First-principles data

Calculations on gas-phase H$_{2}$O⁺ formation via e⁻ + GeH$_{2}$(OH$_{2}$) → GeH$_{2}$ + H$_{2}$O⁺ + 2e⁻ with PBE0-D3(BJ)//ωB97X-D3(BJ) (remark: not checked against measurements) yield a thermochemical threshold energy at 0 K of 12.92 eV. With RPBE on rescaled rev-vdW-DF2 geometries, we obtain for I_Si in δ-Ni$_{2}$Si(100) (Ni termination, depth 0.6 Å) (axes b < a < c, I relaxes off the site) (remark: the same calculation in rev-vdW-DF2 missed its lab check on pure metals; reference state: a host atom moved far off its site) a segregation energy (from the like site 3.5 Å deep, negative if this site is favored) of -3.82 eV. With HSE06-D3(BJ) on r²SCAN+rVV10 geometries, we obtain for a pristine free-standing h-BN monolayer with one N atom on its surface (at the transition state for passing through) (remark: bonds of the sheet break open; changing places with one of the sheet's atoms may be far easier; changing places with one of the sheet's atoms is probably far easier) a net spin moment of 1 μB and a calculated gap between the filled and empty levels at Γ (in a periodic sheet of 72 atoms) of 2.63 eV. Calculations on the gas-phase conversion of NbI$_{5}$ to NbClI$_{4}$ via protonolysis by HCl with release of HI with PBE0-D3(BJ)//ωB97X-D3(BJ) (remark: the same calculation in ωB97M-V missed its lab check on activation energies) yield an activation enthalpy at 298 K (from separated reactants, singlet path) of 9.8 kJ/mol. With DD-PBE0 on HSE06 geometries, we obtain for a H interstitial in wurtzite gallium(III) nitride (charge 0, spin 1/2, about C3v symmetry, nucleus: Ga with 4 N at 1.95 Å, 3.97 Å from the atom with the most spin, mean of 3 alike) (remark: this charge is never the stable one; rough, as it's sensitive to the k-mesh; the isotropic part lacks core polarization) an isotropic ⁶⁹Ga hyperfine coupling a of 7.48 MHz and an axial ⁶⁹Ga hyperfine coupling b (A∥ = a + 2b) of 1.08 MHz. With r²SCAN+rVV10//rev-vdW-DF2, we obtain for the reaction Ru(C2H5)Cp(CO)2(g) + 6 H2(g) + NH3(g) → Ru(s) + HCN(g) + 2 CO(g) + 6 CH4(g) (remark: this method missed its lab check, putting depositions too far uphill) an electronic reaction energy of -2.81 eV, a reaction free energy with each gas at 1 bar (200 °C) of -3.37 eV, a reaction free energy with each gas at 1 bar (300 °C) of -3.61 eV and a reaction free energy with each gas at 1 bar (400 °C) of -3.82 eV. With r²SCAN-D4//ωB97X-D3(BJ), we obtain for gaseous AlMe(tBu) (name: (tert-butyl)(methyl)aluminium) an adiabatic ionization energy of 6.11 eV. With r²SCAN ΔSCF, we obtain for a Zn atom (with a share of the trapped electrons; neighbours O at 1.95 and 1.96 Å; nearest metal In at 2.72 Å; 1.53 Å from the defect) at an O vacancy holding one H (charge -1; as H on metal; the missing O was bonded to 1 In and 3 Zn; nearest metals Zn at 1.5 Å, Zn at 2.0 Å, Zn at 2.1 Å, In at 2.1 Å and In at 3.5 Å) in indium zinc oxide (amorphous, 1 In per 3 Zn) (remark: not checked against measurements; a learned potential made the glass; it may ionize in a larger cell; metals trap two of the electrons, and in HSE06 such forms are almost never as stable as charge +1; without the cell's charged background, about 0.2 eV higher per unit of positive charge) a core-level Zn 2p binding-energy shift (relative to its element's mean in the defect-free film) of 0.26 eV. Calculations on the reaction Mo(NMe2)3* + H2 → MoH(NMe2)2* + HNMe2 on amorphous Al$_{2}$O$_{3}$ slab with a surface OH density of 7.2 nm⁻² after a single ligand exchange between Mo(NMe2)4 and O-H* giving O-Mo(NMe2)3* and Me2NH (1.11 nm² cell) with HSE06-D3(BJ)//r²SCAN+rVV10 (remark: not checked against measurements; a structure isn't fully relaxed; one patch of a glass that a learned potential made; the precursor's own reaction is doubtful; the slab has a lower form) yield a reaction energy (from the separated reactants to the separated products) of 0.52 eV. Calculations on a 2-atom Cu cluster on Ge(100)-(2×1), with one H on each dimer atom (unreacted with the surface) with PBEsol (remark: the same calculation in r2SCAN+rVV10 missed its lab check; rests on an intact structure that is metastable against reacting with the surface) yield an energy of the heaped or upright form less the flat-lying form of 0.75 eV. With PBE0-D3(BJ)/SMD//B3LYP-D4, we obtain for H$_{3}$PO$_{4}$-induced scission of the Si–O linkage of Si(OH)$_{3}$-OH in the aqueous phase (3 further explicit waters, etchant at 1 mol/L, associative path) (remark: this method missed its lab check) a Gibbs energy of the reactant complex relative to the separated reactants (25 °C) of 6.2 kJ/mol, a Gibbs energy of the first transition state relative to the separated reactants (Si-O forms, 25 °C) of 51.8 kJ/mol, a Gibbs energy of the first intermediate relative to the separated reactants (adduct, 25 °C) of 46.6 kJ/mol, a Gibbs energy of the second transition state relative to the separated reactants (H transfer, 25 °C) of 56.8 kJ/mol, a Gibbs energy of the second intermediate relative to the separated reactants (adduct, 25 °C) of 44.2 kJ/mol and a Gibbs energy of the third transition state relative to the separated reactants (Si-O breaks, 25 °C) of 48.0 kJ/mol. With HSE06//r²SCAN+rVV10, we obtain for the reaction HF(g) → HF(surface, split or whole) on hydroxylated α-cristobalite SiO$_{2}$(101) (4.9 single silanols/nm²) after adsorption of 4.9 HF/nm² (1.63 nm² cell) (remark: not checked against measurements) a mean reaction energy (from zero up to this coverage) of -0.75 eV and a mean reaction energy (from 3.7 per nm² up to this coverage) of -0.59 eV.